[HSE06 (partly with r²SCAN force constants) + T-matrix and Boltzmann transport] Ge-I, substitutional vanadium impurity, defect conc. 1E20/cm3, q = -1, 2 unpaired e⁻, excl. free-carrier scattering (remark: the same calculation in r2SCAN missed its lab check on dopants that give free carriers; leaves out scattering by the defect's spin or reorientation; from a small supercell, whose images affect the defect strongly): phonon thermal conductivity at 300 K with the defect's mass mismatch but unchanged force constants = 64.5 W/m-K, phonon thermal conductivity at 300 K with defect-induced force-constant changes but no mass difference = 40.2 W/m-K
[r²SCAN+rVV10] a 6-atom Pt cluster on bare GaN(10-10), lowest flat-lying form: minimum Pt–Pt distance within the cluster = 2.51 angstrom, shortest adsorbate–N(surface) distance = 1.94 angstrom, qB(cluster) = -0.63 e, net Hirshfeld spin moment of the cluster = 0.0 μB, energy to detach the cluster from the support with its shape held frozen (positive if bound) = 11.76 eV
[transition-state theory on RPBE] adsorbed Cu monomer on Co(0001) stretched biaxially by 3% (remark: not checked against measurements; only a scale, as the barrier is under 3 kT): single-path hopping rate in the most favorable direction at 25 °C = 1.2e+11 s⁻¹, single-path hopping rate in the most favorable direction at 100 °C = 2e+11 s⁻¹, single-path hopping rate in the most favorable direction at 250 °C = 3.7e+11 s⁻¹, single-path hopping rate in the most favorable direction at 400 °C = 5.3e+11 s⁻¹
[harmonic transition-state theory on rev-vdW-DF2] CH₂C(C)C(C)CH* fragmentation step giving CH₂CC* + CHCC* on an Ru(101̄1) slab (remark: this method missed its lab check on barriers): log₁₀ of the forward rate constant kf (s⁻¹) at 200 °C = 5.0, log₁₀ of the forward rate constant kf (s⁻¹) at 300 °C = 6.5, log₁₀ of the forward rate constant kf (s⁻¹) at 400 °C = 7.6, log10 kb (s⁻¹ per site, unit coverages) at 300 °C = 3.9
[r2SCAN meta-GGA] Ga dangling-bond centre with two As and one O neighbours near the interface of Al₂O₃ and cation-terminated In₀.₅Ga₀.₅As(001), 0.5 Å into the In0.5Ga0.5As from interface 1, the upper cation-terminated (001) face of In0.5Ga0.5As against Al2O3, total charge +1, reaction: Ga-H + H on an anion → bare Ga + H2 (remark: one path at one site in one model; not checked against measurements): forward activation energy = 0.65 eV, ETS − EFS = 0.21 eV, energy difference between final and initial states, E_f − Ei = 0.44 eV
[HSE06 on r²SCAN geometries] low-density a-InGaZnO₄ (ρ = 5.53 g/cm³), O atom (bonded to 1 In, 1 Ga and 2 Zn; to 1 In and 2 Ga without the defect; 2.90 Å from the defect) at interstitial H (charge -1; as a hydroxyl; nearest metals Zn at 2.4 Å, Ga at 2.5 Å, In at 2.5 Å, In at 2.8 Å and Ga at 3.2 Å) (remark: such values missed their lab check; a learned potential made the glass; metals trap two of the electrons, and in HSE06 such forms are almost never as stable as charge +1; includes a lasting rearrangement of the glass; the sign means little, as η is near 1): C_Q(¹⁷O) = -2.33 MHz
[optB88-vdW on rev-vdW-DF2 geometries] pristine α-Al₂O₃(0001), ordered monolayer of the thiol C11H22S (R-SH → RS* + H*, R = undec-10-enyl, H* on a surface anion), grafting density 5.11 molecules/nm², 1 per simulation cell (remark: not checked against measurements): monolayer formation energy per molecule from the uncoated substrate and the vapor (negative values favorable) = -2.65 eV
[r²SCAN+rVV10] a 6-atom W cluster on bare ZrN(100), lowest form found, unreacted with the surface (remark: this method missed its lab check; the program warned about an electronic state): Eb = [n E_adatom/slab − E_cluster/slab − (n − 1) E_slab]/n = 2.01 eV, energy to remove one atom from the cluster as an isolated adatom = 2.28 eV, formation energy per atom relative to the bulk metal = 2.26 eV, mean adsorption energy per atom relative to free atoms (positive = exothermic) = 6.09 eV, ΔE of fission into supported clusters of size 4 and 2 = 2.79 eV, ΔE of fission into supported clusters of size 3 and 3 = 4.36 eV
[r²SCAN+rVV10] parallel bilayer of ZrS2 on H-MoTe2 sliding from AbA BcA to AbA CaB stacking, site letters run upward, cations lowercase and anions uppercase, layers constrained to equal in-plane lattice constants (remark: not checked against measurements; rough, as the gap is nearly or fully closed): electrostatic potential step change (top − bottom, in vacuum) = 7.2 mV, reversible 2D polarisation P⊥ (half the absolute change in perpendicular dipole moment per unit area) = 0.032 pC/m, interlayer binding energy (in AbA BcA stacking) = 20.20 meV/Å², sliding barrier (out of AbA BcA stacking) = 31.52 meV per unit cell, sliding barrier per area (out of AbA BcA stacking) = 2.805 meV/Å², activation barrier Ea for lateral sliding from the AbA CaB stacking order = 2.52 meV per unit cell
[r2SCAN meta-GGA] an O vacancy with added NH near the interface of amorphous SiO2 on amorphous InGaZnO4, 3.3 Å into the amorphous InGaZnO4 from interface 1 (remark: one site in one model; a metastable level in HSE06; the glass itself may hold the carrier; the passivant doesn't stay bonded at the defect; includes a wider rearrangement of the stack; an unsure charge correction; the same calculation in HSE06 missed its lab check): ε(+4/+3) − E_VBM, a-InGaZnO₄ = 0.60 eV, ε(+3/+2) − E_VBM, a-InGaZnO₄ = 0.46 eV, ε(+2/+1) − E_VBM, a-InGaZnO₄ = 1.45 eV
[scalar-relativistic r²SCAN] Ru + I system (two neutral atoms in free space), lowest-energy electronic solution found, interaction potential in units of the bare nucleus–nucleus Coulomb energy (remark: not checked against measurements): screening function Φ(R = 0.8 Å) = 0.0155, screening function Φ(R = 0.9 Å) = 0.0110, screening function Φ(R = 1 Å) = 0.00795, screening function Φ(R = 1.1 Å) = 0.00572, screening function Φ(R = 1.2 Å) = 0.00406, screening function Φ(R = 1.3 Å) = 0.00285
[transition-state theory on ωB97M(2)//PBE0-D3(BJ)] gas-phase reaction SiMe3(NEt2) + H2O → SiMe2(NEt2)(OH) + CH4 (remark: not checked against measurements; the barrier from the reactants' complex may be much higher): log10(k_obs/s⁻¹) under pseudo-first-order conditions, 100 Pa co-reactant, 200 °C = -20.0, log10(k_obs/s⁻¹) under pseudo-first-order conditions, 100 Pa co-reactant, 300 °C = -16.3, log10(k_obs/s⁻¹) under pseudo-first-order conditions, 100 Pa co-reactant, 400 °C = -13.7
[CCSD(T)//ωB97X-D3(BJ)] gas-phase dissociative ionization e⁻ + SnMe2(vinyl) → SnMe(vinyl)⁺ + CH3 + 2 e⁻ (remark: not checked against measurements): thermochemical reaction threshold ΔE(0 K) = 9.37 eV
[r²SCAN+rVV10] In-doped wurtzite AlN with In on 8.33% of cation sites, (0001) film, -3% biaxial strain, one Al₄₄In₄N₄₈ SQS, lowest-barrier unconstrained switching path found, 48 f.u. (remark: not checked against measurements): polarisation switching barrier = 104.4 meV per formula unit
[PBEsol (partly with r²SCAN force constants) + T-matrix and Boltzmann transport] wurtzite ZnO (P63mc), F on O's site, charge +1, no free-carrier scattering, 1e20 defects/cm³ (remark: the same calculation in r2SCAN missed its lab check on dopants that give free carriers; the defect's scattering is probably a little low; the longest shear waves are probably too slow): mean phonon-defect scattering rate τ⁻¹ at a frequency of 0.5 THz = 0.0069 ns⁻¹, mean phonon-defect scattering rate τ⁻¹ at a frequency of 1 THz = 0.11 ns⁻¹
[HISS + transition-state theory with a kT/h prefactor] a regular O atom near the interface of amorphous HfO2 on amorphous In2O3, 3.2 Å into the amorphous HfO2 from interface 1, total charge +1, reaction: O-H → H on another O, sought towards the channel's middle (remark: one path at one site in one model; not checked against measurements): log₁₀ of the forward reaction rate (s⁻¹) including zero-point energy at 125 °C = 8.0, log₁₀ of the forward reaction rate (s⁻¹) including zero-point energy at 400 °C = 10.3, log10(k_reverse [s⁻¹]) at 125 °C, incl. ZPE = 2.6, log10(k_reverse [s⁻¹]) at 400 °C, incl. ZPE = 7.1